Calculated properties

Al3LaO6 in C2/c; r²SCAN; effective mass of electrons at an angle of 7° to the normal of the (100) plane: 0.48 mₑ; b-axis electron effective mass: 0.49 mₑ; me* (7° from [001]): 0.51 mₑ